DFT results

Rb₂KTeH (P4/mmm, no. 123) / LDA / atomic volume 30 Å^3/atom